First-principles data

[r²SCAN+rVV10] unsupported (111) nanosheet comprising 8 cationic layers of m-HfO2 (P21/c), 4 × (O → 2 F) per face per cell, cell area 49 Å² (remark: not checked against measurements): surface stress along the cell's 7.26 Å edge (positive if tensile) = -0.24 N/m, surface stress perpendicular to the cell's 7.26 Å edge (positive if tensile) = 1.70 N/m, magnitude of the shear surface stress along the cell's 7.26 Å edge = 0.95 N/m